Calculated properties

transition-state theory on RPBE//r²SCAN+rVV10 predicts that the reaction GeCl4(g) + H* → GeCl3* + HCl(g) (exchange with a surface group; the two bonds swap partners) at a surface Si atom on H-Si(110) surface (1.25 nm² supercell) (remark: not checked against measurements) has a log10 reaction rate (s⁻¹ per free site, from the gas, 1 Torr, 400 °C) of -19.5, a log10 reaction rate (s⁻¹ per free site, from the gas, 1 Torr, 600 °C) of -14.4, a log10 reaction rate (s⁻¹ per free site, from the gas, 1 Torr, 800 °C) of -11.1 and a log10 reaction rate (s⁻¹ per free site, from the gas, 1 Torr, 1000 °C) of -8.9. transition-state theory on r²SCAN+rVV10 gives the etch step (*O)3SiF + CF2(g) → (*O)2SiF-CF2-*O (CF2 inserting into the Si-O back bond) on α-cristobalite SiO₂(101) slab terminated by 4.9 single Si–OH groups per nm² of surface (1.63 nm² surface cell) (remark: this method missed its lab check on barriers) a log10 reaction rate (s⁻¹ per free site, from gas, 1 Torr, 25 °C) of -5.2, a log10 reaction rate (s⁻¹ per free site, from gas, 1 Torr, 250 °C) of -2.6, a log10 reaction rate (s⁻¹ per free site, from gas, 1 Torr, 600 °C) of -1.1, a log base 10 of the per-second reaction rate constant of the adsorbed species at 25 °C of -0.8, a log base 10 of the per-second reaction rate constant of the adsorbed species at 250 °C of 4.3 and a log base 10 of the per-second reaction rate constant of the adsorbed species at 600 °C of 7.0. transition-state theory on rev-vdW-DF2//r²SCAN+rVV10 gives the etch step (*Ge)2(*SiH)GeH + HF(g) → (*Ge)2(*SiH)GeF + H2(g) (HF replacing H) on Si₀.₅Ge₀.₅(100)-(2×1) with one H per dimer atom (1.22 nm² surface cell) (remark: r2SCAN+rVV10 missed its lab check on barriers; a lower path may exist; one random arrangement of the alloy) a log10 of the rate per empty site in s⁻¹ for gas-phase reactant at 1 Torr crossing the barrier at 25 °C of -14.6, a log10 of the rate per empty site in s⁻¹ for gas-phase reactant at 1 Torr crossing the barrier at 250 °C of -6.7, a log10 of the rate per empty site in s⁻¹ for gas-phase reactant at 1 Torr crossing the barrier at 600 °C of -2.4, a log10 of the kinetic constant in s⁻¹ for the adsorbed molecule passing over the barrier at 25 °C of -8.4 and a log10 of the kinetic constant in s⁻¹ for the adsorbed molecule passing over the barrier at 250 °C of 0.5. transition-state theory on RPBE//r²SCAN+rVV10 predicts that the etch step (*N)3Si(NH2) + HF(g) → (*N)2SiF(NH2) + *NH (HF breaking the Si-N back bond) on amorphous Si3N4 with 4.3 NH2 and 4.3 NH per nm² (at the Si that starts bonded to N at 1.73, N at 1.73, N at 1.79 and N at 1.79 Å, whose 1.79 Å bond breaks, 1.16 nm² cell) (remark: r2SCAN+rVV10 missed its lab check on barriers; its edge-sharing tetrahedra may be unusually reactive; one patch of a glass that a learned potential made; one site of one small amorphous model; the surface is metastable, as it has a lower form) has a log10 reaction rate (s⁻¹ per free site, from gas, 1 Torr, 250 °C) of -2.6, a log10 reaction rate (s⁻¹ per free site, from gas, 1 Torr, 600 °C) of -0.8, a log base 10 of the per-second reaction rate constant of the adsorbed species at 25 °C of -3.7, a log base 10 of the per-second reaction rate constant of the adsorbed species at 250 °C of 2.8 and a log base 10 of the per-second reaction rate constant of the adsorbed species at 600 °C of 6.2. transition-state theory on HSE06-D3(BJ)//r²SCAN+rVV10 gives the reaction Si2H6(g) + H* → SiH3* + SiH4(g) (exchange with a surface group; the molecule's Si atom gives one of its own H atoms to the leaving group, and takes the surface's) at a surface Si atom on H-covered Si(001)-2×1, with one C atom just under the site (2.36 nm² cell) (remark: not checked against measurements) a base-10 logarithm of the per-site rate (s⁻¹, per free site) of barrier crossing from the gas at 1 Torr and 400 °C of -8.6, a base-10 logarithm of the per-site rate (s⁻¹, per free site) of barrier crossing from the gas at 1 Torr and 600 °C of -6.0, a base-10 logarithm of the per-site rate (s⁻¹, per free site) of barrier crossing from the gas at 1 Torr and 800 °C of -4.3, a base-10 logarithm of the per-site rate (s⁻¹, per free site) of barrier crossing from the gas at 1 Torr and 1000 °C of -3.1, a log10[k(400 °C)/s⁻¹], starting from the adsorbed state of -1.6 and a log10[k(600 °C)/s⁻¹], starting from the adsorbed state of 1.6.